Simulation summary

Within PBE+D3(BJ), an ultrathin sheet of Bi₃SbTe₆ (Cm) (2 layers) (remark: doubtful) is found to have a valence band maximum below the vacuum level of 4.9 eV.

Within HSE06, an ultrathin sheet of AgInCl₄ (C2/m) (2 layers) is found to have a valence band maximum below the vacuum level of 7.7 eV.